DFT results

We ran rev-vdW-DF2 on an ordered monolayer of the alcohol C10H5F17O (R-OH → RO* + H*, R = 1H,1H,2H,2H-perfluorodecyl, H* on a surface anion) on unfunctionalized AlN(10$\bar{1}$0) (3.24 molecules per nm², 1 per cell) and found that its n(gauche) for the tail bonds is 0 per cell, its mean number of adsorbate–substrate bonds is 1 per molecule and its bond length between the molecule's anchoring O atom and the substrate Al is 1.74 Å.
We ran rev-vdW-DF2 on an ordered monolayer of the carboxylic acid C7H5F9O2 (R-COOH → RCOO* + H*, R = 1H,1H,2H,2H-perfluorohexyl, H* on a surface anion) on clean rutile SnO$_2$ (110) surface (3.11 molecules per nm², 2 per cell) (remark: sensitive to the slab's thickness) and found that its n(gauche) for the tail bonds is 0 per cell, its mean number of adsorbate–substrate bonds is 1.5 per molecule and its average adsorbate–substrate bond length d(O–Sn) is 2.17 Å.
We ran rev-vdW-DF2 on an ordered monolayer of the carboxylic acid C12H25NO2 (R-COOH → RCOO* + ½ H2, R = 11-aminoundecyl) on unmodified iridium (111) (5.24 molecules per nm², 1 per cell) and found that its n(gauche) for the tail bonds is 0 per cell, its mean number of adsorbate–substrate bonds is 2 per molecule and its average adsorbate–substrate bond length d(O–Ir) is 2.11 Å.
We ran rev-vdW-DF2 on an ordered monolayer of the alkene C14H28 (Si-H* + R-CH=CH2 → Si-CH2CH2R*, R = dodecyl) on (110)-oriented silicon passivated with one hydrogen atom on each topmost atom (4.79 molecules per nm², 2 per cell) and found that its n(gauche) for the tail bonds is 0 per cell, its mean number of adsorbate–substrate bonds is 1 per molecule and its average adsorbate–substrate bond length d(C–Si) is 1.92 Å.
When an ordered monolayer of the thiol C18H38S (R-SH → RS* + ½ H2, R = octadecyl) on unmodified ruthenium (0001) (5.29 molecules per nm², 1 per cell) is calculated with rev-vdW-DF2, the n(gauche) for the tail bonds is 0 per cell, the mean number of adsorbate–substrate bonds is 3 per molecule and the average adsorbate–substrate bond length d(S–Ru) is 2.34 Å.
When an ordered monolayer of the amine C4H11N (R-NH2 → RNH2*, R = butyl) on Ta-terminated (0001) face of θ-TaN (5.38 molecules per nm², 2 per cell) is calculated with rev-vdW-DF2, the n(gauche) for the tail bonds is 0 per cell, the mean number of adsorbate–substrate bonds is 1 per molecule and the average adsorbate–substrate bond length d(N–Ta) is 2.36 Å.
When an ordered monolayer of the carboxylic acid C12H22O2 (R-COOH → RCOO* + H*, R = undec-10-enyl, H* on a surface anion) on bare anatase TiO2(101) (2.58 molecules per nm², 1 per cell) is calculated with rev-vdW-DF2, the n(gauche) for the tail bonds is 0 per cell, the mean number of adsorbate–substrate bonds is 2 per molecule and the average adsorbate–substrate bond length d(O–Ti) is 2.07 Å.
When an ordered monolayer of the sulfonic acid C18H38O3S (R-SO3H → RSO3* + ½ H2, R = octadecyl) on bare Au(111) (4.58 molecules per nm², 1 per cell) is calculated with rev-vdW-DF2 (remark: without the herringbone reconstruction), the n(gauche) for the tail bonds is 0 per cell, the mean number of adsorbate–substrate bonds is 2 per molecule and the average adsorbate–substrate bond length d(O–Au) is 2.30 Å.
We ran rev-vdW-DF2 on an ordered monolayer of the alcohol C4H10O (R-OH → RO* + ½ H2, R = butyl) on unmodified silver (111) (4.63 molecules per nm², 1 per cell) and found that its n(gauche) for the tail bonds is 0 per cell, its mean number of adsorbate–substrate bonds is 3 per molecule and its average adsorbate–substrate bond length d(O–Ag) is 2.31 Å.
We ran rev-vdW-DF2 on an ordered monolayer of the thiol C11H22S (R-SH → RS* + ½ H2, R = undec-10-enyl) on unfunctionalized NiAl(110) (3.46 molecules per nm², 2 per cell) and found that its n(gauche) for the tail bonds is 0 per cell, its mean number of adsorbate–substrate bonds is 2 per molecule, its average adsorbate–substrate bond length d(S–Ni) is 2.29 Å and its average adsorbate–substrate bond length d(S–Al) is 2.37 Å.
When an ordered monolayer of the alkyne C10H18 (R-C≡CH → RCC* + ½ H2, R = octyl) on unmodified tantalum (110) (5.21 molecules per nm², 2 per cell) is calculated with rev-vdW-DF2, the n(gauche) for the tail bonds is 0 per cell, the mean number of adsorbate–substrate bonds is 6 per molecule and the average adsorbate–substrate bond length d(C–Ta) is 2.24 Å.
We ran rev-vdW-DF2 on an ordered monolayer of the phosphonic acid C18H39O3P (R-PO(OH)2 → RPO3H* + ½ H2, R = octadecyl) on unfunctionalized TiN(100) (4.48 molecules per nm², 2 per cell) and found that its n(gauche) for the tail bonds is 0 per cell, its mean number of adsorbate–substrate bonds is 2 per molecule and its average adsorbate–substrate bond length d(O–Ti) is 2.06 Å.
When an ordered monolayer of the phosphonic acid C18H39O3P (R-PO(OH)2 → RPO3H* + H*, R = octadecyl, H* on a surface anion) on bare tetragonal SrTiO3(001), TiO2-ended (4.95 molecules per nm², 3 per cell) is calculated with rev-vdW-DF2, the n(gauche) for the tail bonds is 0 per cell, the mean number of adsorbate–substrate bonds is 1.33 per molecule and the average adsorbate–substrate bond length d(O–Ti) is 2.00 Å.
When an ordered monolayer of the phosphonic acid C12H27O3P (R-PO(OH)2 → RPO3H* + ½ H2, R = dodecyl) on unfunctionalized TiC(100) (4.29 molecules per nm², 2 per cell) is calculated with rev-vdW-DF2, the n(gauche) for the tail bonds is 0 per cell, the mean number of adsorbate–substrate bonds is 2 per molecule and the average adsorbate–substrate bond length d(O–Ti) is 2.06 Å.
When an ordered monolayer of the alcohol C18H38O (R-OH → RO* + H*, R = octadecyl, H* on a surface anion) on bare ZnO(10$\bar{1}$0) in the wurtzite structure (3.98 molecules per nm², 2 per cell) is calculated with rev-vdW-DF2 (remark: protons moved, so the layer isn't quite the equation's product), the n(gauche) for the tail bonds is 0 per cell, the mean number of adsorbate–substrate bonds is 1 per molecule and the average adsorbate–substrate bond length d(O–Zn) is 1.98 Å.
When an ordered monolayer of the phosphonic acid C18H39O3P (R-PO(OH)2 → RPO3H* + ½ H2, R = octadecyl) on unmodified nickel (111) (4.81 molecules per nm², 1 per cell) is calculated with rev-vdW-DF2, the n(gauche) for the tail bonds is 0 per cell, the mean number of adsorbate–substrate bonds is 2 per molecule and the average adsorbate–substrate bond length d(O–Ni) is 1.96 Å.